Computed values

Q: What does HSE06-D3(BJ) on r²SCAN+rVV10 geometries give for the SnSSe/SnSe2 heterobilayer (SnSSe on top, ordered S-Sn-Se from the bottom) under interlayer sliding from AbC AbC to AbC BcA stacking (stacking notation starts at the bottom, capitals mark anions, common in-plane lattice imposed on the layers) (remark: not checked against measurements)?
A: The shift in the vacuum electrostatic potential step, Δ(V_above − V_below) is 41.7 mV and the switchable 2D polarization (half the absolute change in out-of-plane dipole moment per unit area) is 0.185 pC/m.

Q: What does HSE06-D3(BJ) on r²SCAN+rVV10 geometries give for a bilayer of BiTeCl (Te-Bi-Cl from the bottom) sliding from AbC AcB to AbC BaC stacking (registry given bottom first, anions in caps) (remark: not checked against measurements)?
A: The shift in the vacuum electrostatic potential step, Δ(V_above − V_below) is 56.8 mV and the switchable 2D polarization (half the absolute change in out-of-plane dipole moment per unit area) is 0.252 pC/m.

Q: What does HSE06-D3(BJ) on r²SCAN+rVV10 geometries give for a parallel bilayer of GaS sliding from AbbA BccB to AbbA CaaC stacking (under a vertical pressure of 4 GPa, sites lettered from the bottom, anions in capitals) (remark: not checked against measurements)?
A: The shift in the vacuum electrostatic potential step, Δ(V_above − V_below) is 42.9 mV and the switchable 2D polarization (half the absolute change in out-of-plane dipole moment per unit area) is 0.190 pC/m.

Q: What does HSE06-D3(BJ) on r²SCAN+rVV10 geometries give for a bilayer of H-MoSTe (S-Mo-Te from the bottom) on H-MoSTe (Te-Mo-S from the bottom) sliding from AbA BcB to AbA CaC stacking (registry given bottom first, anions in caps) (remark: not checked against measurements)?
A: The shift in the vacuum electrostatic potential step, Δ(V_above − V_below) is 149.9 mV and the switchable 2D polarization (half the absolute change in out-of-plane dipole moment per unit area) is 0.663 pC/m.

Q: What does optB86b-vdW give for a bilayer of GaSe-type Ga2SeTe (Te-Ga-Ga-Se from the bottom) on ZrSe2 sliding from AbC AccA to AbC BaaB stacking (sites lettered from the bottom, anions in capitals, strained to a common lattice) (remark: not checked against measurements; rough, as the gap is nearly or fully closed)?
A: The shift in the vacuum electrostatic potential step, Δ(V_above − V_below) is -22.1 mV and the switchable 2D polarization (half the absolute change in out-of-plane dipole moment per unit area) is 0.098 pC/m.

Q: What does HSE06-D3(BJ) on r²SCAN+rVV10 geometries give for a bilayer of GaSe-type GaInS2 (S-Ga-In-S from the bottom) on GaSe sliding from AbbA BaaB to AbbA CbbC stacking (sites lettered from the bottom, anions in capitals, strained to a common lattice) (remark: not checked against measurements)?
A: The shift in the vacuum electrostatic potential step, Δ(V_above − V_below) is 14.4 mV and the switchable 2D polarization (half the absolute change in out-of-plane dipole moment per unit area) is 0.064 pC/m.

Q: What does HSE06-D3(BJ) on r²SCAN+rVV10 geometries give for a bilayer of GaSe-type Ga2SSe (S-Ga-Ga-Se from the bottom) on GaSe sliding from AbbA BccB to AbbA CaaC stacking (stacking notation starts at the bottom, capitals mark anions, common in-plane lattice imposed on the layers) (remark: not checked against measurements)?
A: The shift in the vacuum electrostatic potential step, Δ(V_above − V_below) is 12.5 mV and the switchable 2D polarization (half the absolute change in out-of-plane dipole moment per unit area) is 0.055 pC/m.

Task: estimate the HSE06-D3(BJ) on r²SCAN+rVV10 geometries result for monolayer CdCl2 sliding on monolayer HfSe2 from the antiparallel AbC AcB to the antiparallel AbC BaC configuration (stacking notation starts at the bottom, capitals mark anions, common in-plane lattice imposed on the layers) (remark: not checked against measurements).
Answer: shift in the vacuum electrostatic potential step, Δ(V_above − V_below) -8.7 mV and switchable 2D polarization (half the absolute change in out-of-plane dipole moment per unit area) 0.038 pC/m